Calculated properties

compound & space group & system & functional & work function φ [eV] \\
\hline
Ga$_{2}$CoY(100) & Cmmm & - & r2SCAN+rVV10 & 4.28 \\
AlNi$_{4}$Zr$_{5}$(310) & P4/m & non-spin-polarized & r2SCAN & 3.85 \\
B2 CoTi(211) & - & - & r2SCAN & 3.67 \\
NbOsB & Pbam & (120) surface & r2SCAN & 4.68 \\
Sc$_{6}$O$_{5}$(131) & C2/m & - & r2SCAN & 2.32 \\
Li2Ni3Zn4 & P-3m1 & (11-20) surface, no spin & r2SCAN & 4.12 \\
In$_{2}$NiBa(112) & Cmcm & non-spin-polarized & r2SCAN & 3.18 \\
Ti3V2Ge3 & P63/mcm & (10-11) surface & r2SCAN & 3.83 \\